First-principles data

crystal; case; method; remark; log10 of the forward rate per second (at 125 °C); log10 of the forward rate per second (at 400 °C); log10 of the reverse rate per second (at 125 °C); log10 of the reverse rate per second (at 400 °C)
unsaturated bond on a Ga atom bonded to three N atoms, close to the interface of SiO₂ on the polar faces of GaN; 0.7 Å into the GaN from interface 1, the Ga face, (0001), of GaN against SiO2, total charge 0, reaction: among the atoms of Ga-F + H2O, a step that breaks Ga-F, Ga-O and Ga-O and forms Ga-O, Ga-O and Ga-F; HSE06 + transition-state theory with a kT/h prefactor; "one path at one site in one model; a more direct path may be much lower; not checked against measurements"; 10.0; 11.4; -8.6; 0.4